First-principles data

Compound, Symmetry, Functional, Remark, Result
KLaSn2O6, Pmm2, PBEsol, doubtful: it includes the strain energy of another functional's geometry, formation energy -2.2 eV/atom
GaB2P3, P3m1, PET-MAD-S 1.6 (machine-learned potential), -, lowest optical phonon at the zone centre (negative if imaginary) 113.0 cm⁻¹